Computed values

With DFT (LDA), we obtain for IrPtGeSi (#31) a density of states N(E) averaged over approximately EF ± 0.2 eV of 0.149 states/eV per atom.
Calculations on a slab model of the (111) surface of AuAg3 (~10 Å thick) with DFT (LDA) (remark: doubtful) yield a density of states N(E) averaged over approximately EF ± 0.2 eV of 0.237 states/eV per atom.
With DFT (r2SCAN), we obtain for ruthenarsenite (RuAs) a density of states N(E) averaged over approximately EF ± 0.2 eV of 0.673 states/eV per atom.
With DFT (LDA), we obtain for the (001) surface of FeB-type ZrSi (t_film = 10.6 Å) a density of states N(E) averaged over approximately EF ± 0.2 eV of 0.698 states/eV per atom.
With DFT-PBEsol, we obtain for a slab model of the (100) surface of WGeSi (thickness ≈ 8 Å, Pd substituted for the outermost Ge) a density of states N(E) averaged over approximately EF ± 0.2 eV of 0.723 states/eV per atom.
Calculations on the (11-20) surface of NbP (#187) (t_film = 6.7 Å) with DFT-PBE yield a density of states N(E) averaged over approximately EF ± 0.2 eV of 0.678 states/eV per atom.
With DFT-PBEsol, we obtain for a slab model of the (11-20) surface of Y2C (thickness ≈ 7 Å, Ti substituted for the outermost Y) a density of states N(E) averaged over approximately EF ± 0.2 eV of 1.129 states/eV per atom, a spin polarization near the Fermi level of 9.50 % and a maximum site-projected spin moment of 0.331 μ_B.
With DFT-PBE, we obtain for MnP-type CrP a density of states N(E) averaged over approximately EF ± 0.2 eV of 0.824 states/eV per atom.
With BLYP, we obtain for RuB2 (#59) a density of states N(E) averaged over approximately EF ± 0.2 eV of 0.213 states/eV per atom.
With PBE+D3(BJ), we obtain for MoPI (#186) a density of states N(E) averaged over approximately EF ± 0.2 eV of 0.255 states/eV per atom, a GH of 58.37 GPa, a Young's modulus (Voigt–Reuss–Hill average) of 138.1 GPa, a C11 of 174.5 GPa, a C12 of 37.33 GPa and a C13 of 20.19 GPa.
With optB88-vdW, we obtain for a sheet of 6R-TaS2 (R3m) (1 layer) a density of states N(E) averaged over approximately EF ± 0.2 eV of 0.492 states/eV per atom.
Calculations on LiPd2Cu (#225) with DFT (LDA) (remark: doubtful) yield a density of states N(E) averaged over approximately EF ± 0.2 eV of 0.449 states/eV per atom and a Fermi-surface average of vF of 2.765 10⁵ m/s.
Calculations on the (001) surface of PdNiGe (#129) (t_film = 6.2 Å) with DFT-PBE (remark: doubtful) yield a density of states N(E) averaged over approximately EF ± 0.2 eV of 0.086 states/eV per atom.
Calculations on the (110) surface of Fe3MnPtNi (P4mm) (3.6 Å film) with DFT-PBEsol yield a density of states N(E) averaged over approximately EF ± 0.2 eV of 1.155 states/eV per atom, a spin polarization near the Fermi level of -61.02 % and a maximum site-projected spin moment of 3.588 μ_B.
With PBE+D3(BJ), we obtain for the (001) surface of monteponite (CdO) (t_film = 16.5 Å) a density of states N(E) averaged over approximately EF ± 0.2 eV of 0.044 states/eV per atom.
With DFT-PBE, we obtain for the (110) surface of TiHfCN (#123) (t_film = 6.8 Å) a density of states N(E) averaged over approximately EF ± 0.2 eV of 0.294 states/eV per atom.
Calculations on the (110) surface of Ru2Pt2NiAl5 (#99) (t_film = 8.7 Å) with DFT-PBE yield a density of states N(E) averaged over approximately EF ± 0.2 eV of 0.473 states/eV per atom.
With DFT-PBEsol, we obtain for the (100) surface of Th2CoN3 (Immm) (7.0 Å film) a density of states N(E) averaged over approximately EF ± 0.2 eV of 0.413 states/eV per atom and a spin polarization near the Fermi level of 19.93 %.
Calculations on the (001) surface of rock-salt HfC (t_film = 11.6 Å) with DFT-PBE yield a density of states N(E) averaged over approximately EF ± 0.2 eV of 0.145 states/eV per atom.
With DFT (LDA), we obtain for a slab model of the (11-20) surface of LiPd (thickness ≈ 10 Å, Cd substituted for the outermost Li) a density of states N(E) averaged over approximately EF ± 0.2 eV of 0.368 states/eV per atom.
With DFT (r2SCAN), we obtain for an ultrathin sheet of MoReS4 (#59) (number of layers: 4) a density of states N(E) averaged over approximately EF ± 0.2 eV of 0.435 states/eV per atom.
With DFT-PBE, we obtain for the (110) surface of B2 YCu (t_film = 14.5 Å) a density of states N(E) averaged over approximately EF ± 0.2 eV of 0.765 states/eV per atom.
With PBE+D3(BJ), we obtain for an ultrathin sheet of Mo3Se4 (#166) (1-layer) a density of states N(E) averaged over approximately EF ± 0.2 eV of 0.581 states/eV per atom.
With DFT (r2SCAN), we obtain for ZrTiSi4 (#38) a density of states N(E) averaged over approximately EF ± 0.2 eV of 0.209 states/eV per atom.